crystal	space group	case	functional	remark	total reaction energy per atom removed [eV]
HfF4(100) with one added HfF4 unit	-	reaction Hf* + 4 F* + 3 SiBr4(g) → HfFBr3(g) + 3 SiFBr3(g) at the added Hf atom (originally bonded to 6 F), 1.52 nm² cell	HSE06-D3(BJ)//r²SCAN+rVV10	r2SCAN+rVV10 missed its lab check on which materials etch	0.80
bulk ZrF4	C2/c	etch reaction ZrF4(s) + TMEDA(g) → ZrF4(TMEDA)(g) (TMEDA = tetramethylethylenediamine)	r²SCAN+rVV10	-	0.55